When a vacuum-separated Hf0.5Zr0.5O2 (112) slab containing 8 cation planes and constructed from the tetragonal structure (space group P42/nmc) (indexed on a 3.6 × 3.6 × 5.2 Å cell, Hf and Zr in alternate planes, with 1 × (3 O replaced by 2 N) on each face per 37 Å² cell) is calculated with r²SCAN+rVV10 (remark: not checked against measurements; it may have no barrier to the lower form; only metastable), the ECN of cation layer 7 from the higher-vacuum-level face is 6.4 and the ECN of cation layer 8 from the higher-vacuum-level face is 4.8.
We ran r²SCAN+rVV10 on a free-standing (011) film of 8 cation layers cut from monoclinic (P21/c) HfO2 (with 3 × (O added as a peroxide) on each face per 37 Å² cell) (remark: not checked against measurements) and found that its ECN of cation layer 7 from the higher-vacuum-level face is 7.1 and its ECN of cation layer 8 from the higher-vacuum-level face is 7.4.